Relaxed structures from a DFT study of a regular As-As bond near the interface of Al2O3 on As-terminated GaAs(001)

They can include metastable forms and reference structures, such as a clean host or a free molecule. Learned potentials proposed many of the starting structures, and made any amorphous part.

A reaction's end (Al56As56Ga48H7NO78), relaxed in r2SCAN:
246
Lattice="11.3358 0 0 0 11.3358 0 -0.0883 -0.3394 31.3893" pbc="T T T"
As 9.609 3.495 0.073
As 3.613 3.55 0.289
As 1.109 6.564 0.272
As 7.523 7.342 0.321
As 0.854 0.431 0.382
H 0.043 5.512 0.528
As 10.312 10.054 0.573
As 4.833 10.188 0.74
As 6.545 0.622 0.916
Ga 8.565 5.325 1.415
Ga 11.148 2.568 1.65
Ga 2.693 5.318 1.696
Ga 5.364 2.714 1.765
Ga 0.027 8.11 1.82
Ga 5.878 8.223 1.884
Ga 2.733 11.063 1.897
Ga 8.554 10.987 2.078
As 7.048 4.027 3.009
As 9.822 6.734 3.131
As 4.212 6.795 3.053
As 1.298 3.912 3.16
As 4.099 1.215 3.292
As 9.906 1.212 3.298
As 1.415 9.538 3.266
As 7.121 9.592 3.452
Ga 5.625 5.391 4.502
Ga 8.387 2.635 4.581
Ga 11.254 5.358 4.567
Ga 2.848 8.132 4.626
Ga 11.306 11.037 4.642
Ga 2.687 2.608 4.686
Ga 8.525 8.107 4.721
Ga 5.584 11.095 4.664
As 7.016 1.192 6.026
As 4.19 4.027 5.998
As 9.826 3.997 6.026
As 1.365 6.755 6.008
As 6.995 6.758 6.046
As 4.188 9.631 6.038
As 1.326 1.143 6.08
As 9.897 9.625 6.06
Ga 5.582 2.602 7.425
Ga -0.016 8.21 7.435
Ga 8.438 11.075 7.434
Ga 11.227 2.574 7.468
Ga 2.781 5.4 7.468
Ga 8.428 5.384 7.465
Ga 5.613 8.232 7.455
Ga 2.768 11.064 7.45
As 4.172 1.177 8.836
As 9.854 6.833 8.835
As 1.362 9.642 8.848
As 9.821 1.156 8.886
As 1.334 3.994 8.877
As 6.998 3.988 8.859
As 4.178 6.847 8.881
As 7.016 9.67 8.864
Ga 11.267 11.044 10.249
Ga 2.76 2.574 10.285
Ga 8.379 2.576 10.294
Ga 5.622 5.435 10.27
Ga 11.265 5.457 10.283
Ga 8.445 8.24 10.267
Ga 2.764 8.277 10.303
Ga 5.569 11.102 10.263
As 9.782 4.066 11.648
As 1.351 1.102 11.662
As 6.951 1.166 11.71
As 4.188 4.044 11.656
As 1.34 6.887 11.721
As 7.011 6.866 11.706
As 9.866 9.634 11.685
As 4.168 9.705 11.713
Ga 11.202 2.569 12.916
Ga 8.385 11.019 13.037
Ga 5.55 2.646 13.12
Ga 2.859 5.531 13.087
Ga 5.562 8.27 13.123
Ga 8.41 5.47 13.162
Ga 11.279 8.292 13.199
Ga 2.755 11.079 13.193
As 1.373 3.957 14.202
As 9.75 1.211 14.303
As 7.039 9.616 14.534
As 4.122 1.266 14.563
As 6.954 4.072 14.571
As 9.859 6.865 14.639
As 4.097 7.028 14.609
As 1.299 9.731 14.695
Ga -0.001 5.215 15.697
Ga 5.793 -0.045 15.803
Ga 8.39 2.53 15.835
Ga 11.124 0 15.877
Ga 2.562 2.709 15.919
Ga 5.409 5.449 15.941
Ga 8.497 8.336 16.14
Ga 2.487 8.418 16.483
As 10.214 3.585 17.126
As 1.926 6.041 17.081
H 3.154 -0.182 17.187
As 4.204 10.046 17.195
As 9.367 10.324 17.2
As 6.954 1.348 17.442
As 0.748 1.744 17.394
H 5.825 2.418 17.374
As 3.723 4.351 17.389
As 7.139 6.61 17.498
H 0.353 8.774 17.767
H 1.243 10.09 17.86
N 1.26 9.099 18.104
H 1.266 6.015 18.459
Al 8.811 5.102 18.596
Al 9.963 9.847 19.438
Al 4.345 10.226 19.585
O 9.818 5.996 19.708
Al 6.448 7.318 19.741
O 10.76 8.314 19.939
O 8.307 4.169 20.089
O 5.131 8.666 20.082
Al 1.205 9.007 20.06
O 2.655 10.397 20.135
O 5.426 0.252 20.176
O 2.3 7.381 20.199
O 8.331 10.046 20.197
O 2.758 1.901 20.279
O 5.519 3.188 20.433
O 0.048 10.649 20.381
Al 7.265 0.039 20.547
O 5.178 6.179 20.453
Al 1.51 0.497 20.553
O 8.286 1.49 20.62
Al 4.477 1.741 20.605
O 0.406 4.541 20.636
O 0.308 1.905 20.734
Al 3.982 7.469 20.701
Al 7.289 2.978 20.802
O 2.894 4.597 20.826
Al 1.601 5.834 20.769
O 7.782 7.627 20.834
Al 9.613 7.34 20.924
Al 1.592 3.199 20.975
Al 9.953 4.664 20.965
Al 4.639 4.635 21.153
Al 10.024 1.571 21.347
Al 7.899 9.114 21.935
O 1.115 9 21.965
O 9.724 3.191 22.105
O 9.754 5.968 22.185
O 9.631 8.805 22.201
Al 10.987 10.012 22.326
O 7.234 10.81 22.27
O 1.83 0.545 22.362
O 4.43 1.655 22.374
O 3.791 7.651 22.43
O 10.162 0.29 22.52
O 1.352 6.314 22.488
O 7.042 2.85 22.592
O 1.541 3.398 22.921
O 4.893 4.472 22.873
Al 2.073 7.904 22.916
O 4.216 10.187 22.946
Al 3.473 0.33 23.079
O 6.697 8.406 23.186
Al 4.959 8.722 23.272
Al 8.59 2.989 23.445
Al 5.477 2.583 23.462
Al 1.414 1.76 23.612
Al 1.345 5.027 23.704
Al 7.542 0.154 23.877
Al 9.553 5.866 23.911
O 11.259 10.225 24.149
O 8.684 1.477 24.26
O 6.032 0.906 24.408
O 8.51 4.441 24.39
Al 10.108 0.312 24.503
O 2.806 1.095 24.542
O 8.767 7.315 24.479
O 0.007 1.72 24.604
Al 4.621 5.011 24.611
O 11.125 5.318 24.649
O 2.789 5.547 24.602
O 2.089 8.438 24.601
O 8.707 10.341 24.623
Al 6.753 7.595 24.848
O 4.967 3.275 24.972
O 6.304 5.868 25.045
O 4.942 8.175 24.951
Al 9.147 8.802 25.366
Al 0.808 9.431 25.38
Al 3.494 8.949 25.791
Al 7.521 4.83 25.858
Al 5.611 0.326 26.032
O 4.267 10.539 25.966
Al 2.867 0.483 26.219
O 7.587 8.456 26.281
O 10.761 8.677 26.295
Al -0.008 1.93 26.38
Al 2.747 5.981 26.388
O 1.931 10.269 26.382
O 10.342 0.45 26.51
O 4.17 4.999 26.511
Al 10.842 5.066 26.482
O 9.011 5.572 26.619
Al 4.743 3.342 26.749
O 1.709 1.805 26.845
O 7.007 0.017 26.936
O 4.463 1.469 26.865
O 10.634 3.413 26.948
O 6.571 3.78 26.981
O 1.15 5.564 26.971
O 3.16 7.641 26.959
Al 7.723 8.363 28.008
Al 11.134 8.651 28.113
Al 10.342 0.278 28.283
O 3.782 3.119 28.44
Al 8.85 5.615 28.396
O 7.439 6.696 28.51
Al 1.711 2.313 28.588
O 9.421 8.575 28.625
Al 6.955 0.095 28.655
O 10.563 5.469 28.682
O 1.052 7.582 28.683
O 0.211 10.306 28.676
Al 4.452 1.363 28.768
O 11.197 1.74 28.76
Al 6.827 3.531 28.756
Al 2.964 7.677 28.758
O 8.501 3.977 28.88
Al 1.057 5.702 28.908
O 5.148 -0.278 28.99
O 6.248 1.89 29.007
O 8.812 -0.018 29.121
O 2.669 0.857 29.095
Al 10.546 3.504 29.105
O 2.92 5.866 29.076
O 1.073 3.859 29.162
O 7.118 9.504 29.232
O 4.848 7.763 29.29
O 5.681 4.828 29.413
O 2.942 9.395 29.385
Al 3.917 4.464 29.639
Al 1.753 10.713 29.586
Al 4.755 9.518 29.746
Al 6.112 6.544 29.753
Al 8.808 9.697 29.971
H 6.831 0.447 30.849

A reaction's end (Al56As56Ga48H7NO78), relaxed in r2SCAN:
246
Lattice="11.3358 0 0 0 11.3358 0 -0.0883 -0.3394 31.3893" pbc="T T T"
As 9.619 3.484 0.057
As 3.628 3.532 0.279
As 1.113 6.544 0.272
As 7.541 7.331 0.308
As 0.868 0.42 0.382
H 0.049 5.491 0.531
As 10.326 10.039 0.562
As 4.85 10.173 0.74
As 6.561 0.606 0.918
Ga 8.579 5.307 1.401
Ga 11.163 2.544 1.626
Ga 2.705 5.294 1.688
Ga 5.38 2.696 1.758
Ga 0.04 8.093 1.815
Ga 5.898 8.204 1.874
Ga 2.753 11.045 1.889
Ga 8.575 10.964 2.075
As 7.071 4.001 3
As 4.237 6.766 3.036
As 1.316 3.88 3.148
As 9.841 6.707 3.122
As 4.121 1.191 3.287
As 9.932 1.189 3.286
As 1.44 9.513 3.254
As 7.145 9.564 3.445
Ga 5.648 5.361 4.489
Ga 8.412 2.604 4.568
Ga 11.276 5.325 4.554
Ga 2.877 8.1 4.607
Ga -0.003 11.008 4.627
Ga 2.707 2.579 4.678
Ga 8.549 8.076 4.713
Ga 5.609 11.064 4.656
As 7.051 1.153 6.013
As 4.221 3.991 5.986
As 9.857 3.957 6.016
As 1.402 6.716 5.987
As 7.024 6.718 6.035
As 4.222 9.586 6.026
As 9.932 9.588 6.046
As 1.357 1.103 6.07
Ga 5.618 2.561 7.406
Ga 8.458 5.34 7.45
Ga 0.028 8.169 7.412
Ga 5.649 8.186 7.448
Ga 2.803 11.016 7.433
Ga 8.475 11.032 7.42
Ga 11.258 2.528 7.457
Ga 2.813 5.361 7.452
As 4.22 1.121 8.81
As 7.037 3.934 8.846
As 9.906 6.781 8.804
As 1.404 9.592 8.836
As 9.857 1.106 8.879
As 1.376 3.944 8.858
As 4.22 6.79 8.876
As 7.064 9.619 8.852
Ga 8.515 8.186 10.236
Ga -0.026 10.991 10.239
Ga 5.624 11.059 10.244
Ga 2.806 2.511 10.25
Ga 8.413 2.523 10.289
Ga 5.661 5.366 10.264
Ga 11.296 5.394 10.259
Ga 2.812 8.226 10.287
As 1.396 1.061 11.636
As 4.252 3.929 11.648
As 9.825 4.003 11.64
As 6.998 1.11 11.716
As 1.375 6.825 11.688
As 7.099 6.787 11.661
As 9.914 9.578 11.676
As 4.218 9.666 11.687
Ga 11.246 2.509 12.911
Ga 2.849 5.39 12.997
Ga 5.716 8.269 13.018
Ga 8.44 10.964 13.04
Ga 5.589 2.535 13.178
Ga 8.456 5.388 13.172
Ga -0.011 8.222 13.182
Ga 2.806 11.058 13.162
As 1.393 3.888 14.227
As 9.825 1.136 14.315
As 4.347 6.792 14.37
As 7.079 9.595 14.53
As 4.151 1.163 14.644
As 7.03 3.957 14.606
As 9.895 6.799 14.629
As 1.397 9.661 14.631
Ga 0.016 5.158 15.726
Ga 3.05 8.223 15.823
Ga 11.225 -0.071 15.872
Ga 8.46 2.41 15.902
Ga 2.612 2.663 15.945
Ga 5.521 5.347 15.994
Ga 5.701 11.086 15.955
Ga 8.513 8.273 16.11
As 1.999 6.13 16.907
As 10.261 3.528 17.196
As 9.469 10.229 17.166
As 4.639 9.367 17.291
As 0.833 1.66 17.413
As 3.711 4.385 17.378
As 7.023 1.162 17.487
H 5.914 2.254 17.525
As 7.163 6.599 17.507
H 0.646 8.59 17.74
H 2.227 9.073 17.927
H 1.024 10.15 17.929
H 1.479 6.369 18.311
N 1.265 9.212 18.253
Al 8.816 5.106 18.603
Al 9.94 9.863 19.453
Al 4.298 10.237 19.517
O 9.791 6.035 19.718
Al 6.385 7.412 19.717
O 10.755 8.344 19.982
O 5.357 0.296 20.11
O 8.287 4.203 20.105
O 2.622 10.454 20.144
O 2.252 7.449 20.244
Al 1.154 9.078 20.206
O 8.309 10.091 20.159
O 2.72 1.971 20.29
O 5.116 8.754 20.263
Al 7.224 0.092 20.439
O 5.489 3.229 20.433
O 5.127 6.235 20.429
O 0.018 10.682 20.411
Al 1.473 0.565 20.542
O 8.256 1.539 20.623
Al 4.44 1.776 20.593
O 0.379 4.602 20.65
O 0.263 1.961 20.726
Al 3.948 7.525 20.75
Al 7.257 3.022 20.816
O 2.858 4.66 20.843
Al 1.566 5.892 20.823
O 7.742 7.681 20.808
Al 9.565 7.377 20.934
Al 1.556 3.255 20.99
Al 9.922 4.709 20.983
Al 4.61 4.686 21.144
Al 9.984 1.621 21.355
Al 7.841 9.173 21.902
O 9.697 3.238 22.123
O 1.073 9.056 22.052
O 9.715 6.015 22.199
O 9.572 8.864 22.199
O 7.182 10.87 22.206
O 1.783 0.606 22.36
O 4.408 1.673 22.364
Al 10.925 10.065 22.373
O 10.125 0.347 22.539
O 1.301 6.365 22.531
O 3.745 7.658 22.481
O 7.011 2.894 22.601
O 1.501 3.443 22.934
O 4.863 4.514 22.865
Al 2.042 7.939 22.978
O 4.116 10.201 23.012
Al 3.424 0.371 23.073
O 6.668 8.463 23.186
Al 4.927 8.76 23.271
Al 5.445 2.607 23.459
Al 8.556 3.035 23.457
Al 1.372 1.804 23.627
Al 1.31 5.064 23.733
Al 7.507 0.195 23.823
Al 9.525 5.909 23.927
O 11.204 10.272 24.186
O 8.637 1.521 24.266
O 6.002 0.929 24.398
O 8.481 4.485 24.4
Al 10.057 0.367 24.536
O 2.774 1.139 24.542
O 8.741 7.362 24.486
O -0.031 1.768 24.63
Al 4.599 5.049 24.605
O 2.764 5.585 24.611
O 8.657 10.389 24.61
O 11.093 5.354 24.672
O 2.046 8.471 24.654
Al 6.728 7.642 24.847
O 4.945 3.312 24.965
O 6.278 5.911 25.045
O 4.922 8.216 24.957
Al 9.116 8.856 25.363
Al 0.773 9.487 25.412
Al 3.479 8.986 25.802
Al 7.492 4.875 25.865
Al 5.6 0.354 26.03
O 4.245 10.576 25.992
Al 2.851 0.528 26.221
O 7.56 8.501 26.284
O 10.725 8.718 26.312
Al -0.03 1.964 26.41
Al 2.732 6.017 26.396
O 1.9 10.33 26.402
O 10.306 0.486 26.522
O 4.153 5.031 26.513
Al 10.818 5.107 26.507
O 8.985 5.608 26.627
Al 4.724 3.374 26.742
O 1.698 1.857 26.841
O 6.989 0.052 26.948
O 4.455 1.507 26.864
O 10.608 3.45 26.979
O 6.55 3.813 26.982
O 1.136 5.594 26.979
O 3.15 7.674 26.971
Al 7.699 8.391 28.008
Al 11.108 8.669 28.127
Al 10.323 0.297 28.294
O 3.751 3.145 28.44
Al 8.829 5.65 28.405
O 7.411 6.723 28.502
Al 1.719 2.352 28.584
O 9.395 8.589 28.638
Al 6.939 0.127 28.664
O 11.193 1.758 28.745
O 10.547 5.506 28.673
O 1.037 7.609 28.696
O 0.19 10.325 28.682
Al 4.44 1.392 28.768
Al 6.81 3.561 28.755
Al 2.954 7.702 28.767
O 8.48 4.014 28.892
Al 1.044 5.73 28.916
O 5.136 -0.245 29.005
O 6.233 1.922 29.014
O 8.796 -0.003 29.134
O 2.657 0.879 29.08
Al 10.535 3.525 29.081
O 2.908 5.891 29.084
O 1.057 3.886 29.162
O 7.093 9.523 29.241
O 4.836 7.782 29.297
O 5.661 4.851 29.414
O 2.939 9.421 29.386
Al 3.901 4.485 29.642
Al 1.746 10.735 29.569
Al 4.757 9.539 29.743
Al 6.098 6.563 29.752
Al 8.786 9.709 29.981
H 6.846 0.438 30.851

A reaction's end (Al56As56Ga48H7NO78), relaxed in r2SCAN:
246
Lattice="11.3358 0 0 0 11.3358 0 -0.0883 -0.3394 31.3893" pbc="T T T"
As 9.616 3.464 0.048
As 3.626 3.523 0.267
As 1.104 6.525 0.272
As 7.531 7.3 0.325
As 0.863 0.402 0.384
H 0.035 5.469 0.499
As 10.316 10.022 0.558
As 4.841 10.149 0.743
As 6.548 0.583 0.928
Ga 8.556 5.268 1.403
Ga 11.142 2.509 1.629
Ga 2.682 5.261 1.694
Ga 5.357 2.668 1.764
Ga 0.014 8.058 1.815
Ga 5.875 8.166 1.877
Ga 2.736 11.01 1.893
Ga 8.556 10.928 2.082
As 7.048 3.962 3.009
As 4.21 6.729 3.046
As 9.815 6.667 3.124
As 1.292 3.84 3.154
As 4.098 1.155 3.291
As 9.911 1.152 3.296
As 1.414 9.475 3.252
As 7.12 9.526 3.451
Ga 5.617 5.315 4.498
Ga 8.379 2.556 4.578
Ga 11.241 5.279 4.561
Ga 2.836 8.054 4.614
Ga 11.305 10.958 4.635
Ga 2.677 2.53 4.686
Ga 8.516 8.027 4.719
Ga 5.576 11.019 4.664
As 7.016 1.104 6.026
As 4.189 3.939 5.996
As 9.819 3.91 6.027
As 1.362 6.666 5.997
As 6.99 6.668 6.045
As 4.18 9.539 6.03
As 1.332 1.044 6.081
As 9.902 9.533 6.054
Ga 5.579 2.506 7.425
Ga -0.021 8.105 7.434
Ga 5.595 8.128 7.448
Ga 8.437 10.972 7.425
Ga 11.217 2.463 7.453
Ga 2.768 5.3 7.458
Ga 8.412 5.283 7.472
Ga 2.769 10.955 7.46
As 4.188 1.064 8.84
As 9.854 6.718 8.836
As 7.009 9.558 8.844
As 9.818 1.046 8.881
As 1.329 3.872 8.855
As 6.99 3.877 8.877
As 4.174 6.723 8.88
As 1.362 9.522 8.858
Ga 8.421 8.118 10.245
Ga 11.255 10.922 10.248
Ga 2.751 2.45 10.265
Ga 8.383 2.458 10.303
Ga 5.591 5.301 10.294
Ga 11.239 5.292 10.27
Ga 2.761 8.134 10.305
Ga 5.611 11.003 10.269
As 1.335 1.002 11.645
As 4.179 3.861 11.686
As 9.776 3.917 11.685
As 1.327 6.698 11.692
As 7.03 6.708 11.698
As 9.807 9.531 11.659
As 4.192 9.586 11.672
As 7 1.047 11.753
Ga 11.187 2.412 12.971
Ga 2.768 5.277 13.089
Ga 11.16 8.07 13.065
Ga 5.663 8.214 13.052
Ga 8.457 10.95 13.14
Ga 2.77 10.971 13.109
Ga 5.577 2.484 13.173
Ga 8.373 5.29 13.218
As 1.28 3.778 14.355
As 4.277 6.749 14.424
As 1.248 9.522 14.398
As 9.854 1.083 14.496
As 4.118 1.1 14.585
As 9.83 6.693 14.639
As 7.044 9.542 14.552
As 6.952 3.869 14.684
Ga 2.512 7.857 15.607
Ga 11.081 4.932 15.86
Ga -0.011 11.021 15.9
Ga 5.638 11.059 15.908
Ga 2.65 2.558 15.974
Ga 8.438 2.402 16.069
Ga 5.452 5.324 16.058
Ga 8.471 8.183 16.104
As 1.768 5.885 16.927
N 2.855 8.962 17.216
H 2.288 9.814 17.216
As 9.553 10.062 17.164
H 2.696 0.138 17.331
As 3.636 4.325 17.422
As 4.752 9.378 17.429
As 1.425 0.974 17.475
As 7.018 0.976 17.535
As 10.052 3.509 17.486
As 7.073 6.64 17.558
H 5.897 2.04 17.71
H 2.58 8.397 18.012
H 1.443 6.445 18.302
Al 8.739 5.195 18.599
Al 10.085 9.842 19.429
Al 4.405 10.272 19.629
O 9.788 6.117 19.688
Al 6.448 7.428 19.785
O 10.981 8.338 19.98
O 2.638 10.354 20.067
O 5.396 0.351 20.182
O 8.232 4.355 20.183
O 2.32 7.524 20.236
O 8.467 10.152 20.155
Al 7.326 0.143 20.341
O 2.769 2.024 20.256
Al 1.497 0.626 20.363
O 5.515 3.281 20.437
O 5.199 8.783 20.371
Al 1.262 9.118 20.41
O 0.114 10.672 20.415
O 5.172 6.268 20.471
O 8.298 1.626 20.578
Al 4.479 1.835 20.603
O 0.288 2.008 20.636
O 0.403 4.663 20.621
Al 7.28 3.089 20.832
O 2.885 4.718 20.829
Al 1.591 5.948 20.793
Al 4.01 7.557 20.806
O 7.83 7.75 20.823
Al 1.576 3.301 20.949
Al 9.931 4.774 20.937
Al 9.662 7.428 20.926
Al 4.634 4.719 21.157
Al 10.02 1.69 21.307
Al 7.936 9.244 21.891
O 9.733 3.294 22.095
O 9.791 6.071 22.184
O 9.681 8.92 22.168
O 1.151 9.099 22.181
O 7.268 10.93 22.154
O 1.81 0.638 22.258
O 4.409 1.739 22.372
Al 10.998 10.153 22.398
O 10.191 0.427 22.509
O 1.344 6.398 22.514
O 3.789 7.685 22.53
O 7.04 2.921 22.609
O 1.516 3.464 22.89
O 4.888 4.555 22.872
O 4.17 10.257 22.914
Al 3.428 0.404 23.022
Al 2.099 7.926 23.062
O 6.731 8.539 23.188
Al 4.986 8.833 23.258
Al 8.6 3.08 23.437
Al 5.477 2.627 23.465
Al 1.366 1.81 23.555
Al 1.333 5.077 23.704
Al 7.548 0.238 23.783
Al 9.566 5.952 23.906
O 11.264 10.367 24.202
O 8.671 1.565 24.25
O 6.04 0.956 24.377
O 8.515 4.532 24.381
Al 10.087 0.429 24.542
O 2.75 1.13 24.498
O 8.787 7.406 24.471
O -0.006 1.833 24.609
Al 4.625 5.08 24.603
O 2.777 5.627 24.597
O 8.703 10.43 24.581
O 11.127 5.383 24.657
O 2.082 8.508 24.71
Al 6.765 7.686 24.835
O 4.966 8.278 24.945
O 4.964 3.338 24.963
O 6.307 5.955 25.041
Al 9.145 8.899 25.357
Al 0.808 9.553 25.432
Al 3.525 9.012 25.82
Al 7.524 4.913 25.853
O 4.264 10.616 25.944
Al 5.627 0.383 26.007
Al 2.871 0.568 26.194
O 7.597 8.535 26.277
O 10.753 8.77 26.304
Al 0.01 2.015 26.388
Al 2.748 6.048 26.389
O 1.927 10.38 26.44
O 10.339 0.539 26.505
O 4.168 5.059 26.498
Al 10.844 5.138 26.49
O 9.015 5.643 26.623
Al 4.746 3.404 26.738
O 4.477 1.532 26.846
O 1.732 1.904 26.825
O 7.006 0.07 26.934
O 10.634 3.486 26.971
O 6.576 3.847 26.969
O 1.154 5.632 26.978
O 3.196 7.694 26.978
Al 7.725 8.412 28.003
Al 11.132 8.697 28.122
Al 10.351 0.338 28.276
O 3.773 3.168 28.431
Al 8.853 5.674 28.403
O 7.433 6.747 28.5
Al 1.744 2.38 28.576
O 9.421 8.611 28.627
Al 6.958 0.15 28.651
O 11.225 1.79 28.739
Al 6.833 3.583 28.743
O 10.567 5.529 28.689
O 1.06 7.636 28.694
O 0.202 10.355 28.675
Al 4.458 1.41 28.756
Al 2.98 7.722 28.771
O 8.502 4.036 28.882
Al 1.062 5.756 28.922
O 5.155 -0.228 28.996
O 6.253 1.941 28.997
O 8.822 0.034 29.11
O 2.675 0.903 29.074
Al 10.559 3.551 29.084
O 2.929 5.913 29.092
O 1.082 3.913 29.158
O 7.127 9.552 29.233
O 4.86 7.806 29.294
O 5.676 4.867 29.402
O 2.956 9.444 29.38
Al 3.918 4.5 29.645
Al 1.762 10.759 29.558
Al 6.115 6.578 29.748
Al 4.768 9.561 29.745
Al 8.82 9.752 29.956
H 6.837 0.414 30.861

A reaction's end (Al56As56Ga48H7NO78), relaxed in r2SCAN:
246
Lattice="11.3358 0 0 0 11.3358 0 -0.0883 -0.3394 31.3893" pbc="T T T"
As 9.63 3.471 0.059
As 3.642 3.52 0.276
As 1.128 6.528 0.273
As 7.555 7.322 0.297
As 0.881 0.409 0.382
H 0.066 5.475 0.54
As 10.339 10.027 0.553
As 4.871 10.161 0.737
As 6.584 0.595 0.913
Ga 8.6 5.299 1.397
Ga 11.186 2.532 1.621
Ga 5.406 2.688 1.747
Ga 2.727 5.282 1.69
Ga 0.06 8.084 1.808
Ga 5.923 8.195 1.874
Ga 2.779 11.034 1.881
Ga 8.6 10.954 2.076
As 7.1 3.987 2.993
As 4.268 6.751 3.036
As 9.868 6.695 3.117
As 1.343 3.863 3.15
As 1.471 9.497 3.243
As 4.154 1.179 3.276
As 9.966 1.175 3.288
As 7.173 9.552 3.446
Ga 5.684 5.346 4.485
Ga 8.447 2.594 4.564
Ga 11.306 5.314 4.551
Ga 2.908 8.089 4.603
Ga 0.039 10.989 4.621
Ga 2.748 2.563 4.673
Ga 8.584 8.063 4.709
Ga 5.64 11.057 4.652
As 7.092 1.139 6.01
As 9.893 3.944 6.016
As 4.267 3.969 5.982
As 1.439 6.7 5.983
As 7.066 6.699 6.031
As 4.255 9.577 6.021
As 9.978 9.566 6.041
As 1.414 1.072 6.064
Ga 5.67 2.549 7.412
Ga 11.314 2.503 7.429
Ga 2.859 5.341 7.438
Ga 0.07 8.149 7.417
Ga 5.691 8.178 7.428
Ga 8.525 11.018 7.407
Ga 8.499 5.328 7.459
Ga 2.852 10.995 7.457
As 4.286 1.105 8.827
As 1.429 3.909 8.832
As 4.271 6.775 8.849
As 9.955 6.761 8.819
As 7.117 9.598 8.829
As 9.926 1.085 8.855
As 7.088 3.919 8.864
As 1.446 9.561 8.856
Ga 2.861 2.503 10.249
Ga 0.015 5.336 10.241
Ga 8.554 8.181 10.236
Ga 0.012 10.973 10.249
Ga 5.719 11.044 10.245
Ga 8.515 2.509 10.27
Ga 5.704 5.377 10.258
Ga 2.862 8.172 10.286
As 1.445 1.052 11.628
As 4.287 3.957 11.641
As 4.294 9.627 11.643
As 7.146 1.085 11.701
As 9.9 3.973 11.667
As 1.434 6.728 11.674
As 7.166 6.766 11.67
As 9.931 9.577 11.695
Ga -0.021 2.476 12.956
Ga 5.757 2.596 13.04
Ga 5.775 8.254 13.005
Ga 2.858 5.321 13.096
Ga -0.016 8.106 13.085
Ga 2.884 11.021 13.088
Ga 8.53 5.374 13.2
Ga 8.549 10.996 13.162
As 4.333 1.201 14.392
As 1.413 3.795 14.382
As 4.413 6.795 14.386
As 1.432 9.52 14.434
As 9.989 1.138 14.48
As 7.12 3.925 14.607
As 7.101 9.568 14.574
As 9.973 6.768 14.664
Ga 5.764 -0.127 15.84
Ga 3.005 8.193 15.761
Ga 0.144 11.066 15.841
Ga 2.884 2.503 15.881
Ga -0.024 5.063 15.891
Ga 8.585 2.483 16.035
Ga 5.594 5.324 15.965
Ga 8.588 8.281 16.122
As 2.105 6.033 16.914
As 3.83 10.258 17.091
As 9.566 10.259 17.137
As 1.947 0.667 17.31
As 3.83 4.297 17.345
As 7.057 1.138 17.491
As 10.175 3.628 17.473
As 7.087 6.718 17.499
H 5.948 2.225 17.57
H 0.61 9.59 17.775
H 2.054 8.813 17.892
H 0.623 8.008 18.077
N 1.12 8.867 18.294
H 1.734 6.252 18.364
Al 8.709 5.201 18.593
Al 9.907 9.875 19.452
Al 4.216 10.284 19.498
O 9.715 6.093 19.729
Al 6.348 7.394 19.717
O 10.677 8.367 20.038
O 5.012 8.729 20.003
O 5.306 0.302 20.108
O 8.179 4.299 20.134
O 8.277 10.119 20.139
Al 1.103 9.067 20.237
O 2.576 10.373 20.202
O 2.692 1.975 20.289
O 2.195 7.429 20.273
Al 7.193 0.125 20.4
O 5.449 3.245 20.44
O 5.087 6.252 20.447
O -0.005 10.681 20.389
Al 1.454 0.549 20.483
O 8.214 1.578 20.595
Al 4.408 1.797 20.595
O 0.234 1.952 20.644
O 0.33 4.615 20.657
Al 3.898 7.547 20.712
Al 7.217 3.06 20.825
O 2.82 4.652 20.836
O 7.667 7.722 20.83
Al 1.528 5.88 20.852
Al 1.507 3.25 20.97
Al 9.863 4.74 20.951
Al 9.496 7.4 20.968
Al 4.57 4.696 21.156
Al 9.957 1.64 21.309
Al 7.796 9.214 21.912
O 9.662 3.25 22.087
O 1.012 9.049 22.076
O 9.678 6.029 22.206
O 9.512 8.893 22.232
O 7.15 10.908 22.185
O 1.744 0.614 22.329
O 4.376 1.688 22.366
O 3.726 7.716 22.446
Al 10.882 10.083 22.373
O 10.101 0.377 22.513
O 6.98 2.901 22.608
O 1.287 6.362 22.554
O 1.457 3.44 22.922
O 4.831 4.535 22.872
Al 3.382 0.381 23.049
Al 2.015 7.945 22.974
O 4.121 10.234 23.001
O 6.632 8.501 23.203
Al 4.891 8.782 23.301
Al 8.538 3.047 23.438
Al 5.42 2.602 23.468
Al 1.331 1.799 23.61
Al 1.285 5.054 23.743
Al 7.482 0.216 23.809
Al 9.501 5.915 23.932
O 11.177 10.302 24.184
O 8.615 1.537 24.258
O 5.982 0.942 24.401
O 8.462 4.488 24.397
Al 10.027 0.386 24.536
O 2.731 1.13 24.528
O 8.71 7.367 24.491
O -0.061 1.782 24.63
Al 4.576 5.054 24.611
O 2.739 5.577 24.622
O 2.026 8.484 24.648
O 8.627 10.407 24.601
O 11.068 5.353 24.678
Al 6.703 7.648 24.851
O 4.913 3.316 24.967
O 6.259 5.916 25.049
O 4.883 8.208 24.968
Al 9.087 8.871 25.353
Al 0.748 9.501 25.4
Al 3.443 8.994 25.816
Al 7.475 4.876 25.864
Al 5.584 0.355 26.03
O 4.227 10.578 25.985
Al 2.833 0.531 26.21
O 7.535 8.515 26.282
O 10.703 8.73 26.302
Al -0.048 1.967 26.41
Al 2.712 6.015 26.404
O 1.885 10.327 26.398
O 10.285 0.492 26.522
O 4.138 5.037 26.521
Al 10.798 5.106 26.508
O 8.969 5.605 26.631
Al 4.705 3.376 26.744
O 1.681 1.857 26.836
O 6.972 0.054 26.949
O 4.436 1.507 26.86
O 10.591 3.45 26.989
O 6.533 3.811 26.98
O 1.114 5.594 26.984
O 3.122 7.675 26.977
Al 7.685 8.39 28.004
Al 11.093 8.669 28.12
Al 10.31 0.296 28.293
O 3.736 3.144 28.438
Al 8.813 5.647 28.41
O 7.395 6.722 28.495
Al 1.705 2.349 28.58
O 9.381 8.587 28.632
Al 6.926 0.127 28.665
O 11.183 1.754 28.746
O 10.53 5.502 28.684
O 1.018 7.609 28.702
O 0.179 10.324 28.676
Al 4.426 1.389 28.765
Al 6.794 3.559 28.752
Al 2.938 7.7 28.772
O 8.462 4.012 28.899
Al 1.027 5.727 28.92
O 5.123 -0.247 29.005
O 6.218 1.92 29.013
O 8.784 -0.01 29.135
O 2.644 0.877 29.075
Al 10.525 3.522 29.082
O 2.893 5.888 29.081
O 1.047 3.883 29.162
O 7.078 9.519 29.241
O 4.823 7.775 29.299
O 5.647 4.85 29.412
O 2.932 9.418 29.387
Al 3.888 4.484 29.639
Al 1.737 10.731 29.563
Al 4.754 9.534 29.74
Al 6.089 6.559 29.75
Al 8.774 9.701 29.982
H 6.873 0.419 30.846
